Cu at an interstitial site in monoclinic Al$_{14}$Ca$_{11}$O$_{32}$ (space group C2) was studied in DFT (r2SCAN), where its change in cell volume induced by one extra copper atom equals 0.5 Å³ and its difference in total cell magnetic moment (with minus without one interstitial Cu atom) equals 0.93 μ_B. Within r2SCAN+rVV10, Cu at an interstitial site in tetragonal SnHgLi$_2$Te$_4$ (space group I$\bar{4}$2m) (remark: with one Li atom pushed out of its site) is found to have a change in cell volume induced by one extra copper atom of 6.5 Å³. Within r2SCAN+rVV10, Cu at an interstitial site in cubic Sn$_3$Mg$_2$Se$_8$ (space group P2$_1$3) is found to have a change in cell volume induced by one extra copper atom of 7.3 Å³ and a difference in total cell magnetic moment (with minus without one interstitial Cu atom) of 0.00 μ_B. Within r2SCAN+rVV10, interstitial Cu in Rb₇LiHf₂₂Te₄₈ (space group P1, #1) is found to have a change in cell volume induced by one extra copper atom of -0.9 Å³.